Computed values

1. hydroxylated wurtzite ZnO(0001), with 5.6 bridging OH per nm², surface Zn atom (bonded to 3 O, and to O of the adsorbate; 1.3 Å below the adsorbate-free surface's top heavy atom; one of 2 alike) beside the adsorbed product of the step OH* + tBuOH → OtBu* + H2O, coverage 0.92 per nm²: r2SCAN ΔSCF on r2SCAN+rVV10 geometries (remark: the slab has an unscreened polarization field; the slab's own field lowers the top's lines by roughly 0.2 eV against the substrate's; the product may have lower forms) core-level Zn 2p3/2 binding-energy shift (relative to the substrate's own line) 0.24 eV, initial-state part of the Zn 2p3/2 shift (relative to the substrate's own line) 0.17 eV
2. α-cristobalite SiO2(101) with 4.9 single silanols per nm², Zn atom (in CH2Zn; bonded to C, and to O of the surface) of the adsorbed product of the step O-ZnMe* + H → O-Zn(CH2)* + H2 (earlier: ZnMe2 binds at O-H and loses Me as CH4), coverage 0.61 per nm²: PBEsol ΔSCF on r2SCAN+rVV10 geometries (remark: not checked against measurements; the product may have lower forms) core-level Zn 2p3/2 binding-energy shift (relative to Zn bonded to 2 C in gaseous ZnMe2) -0.23 eV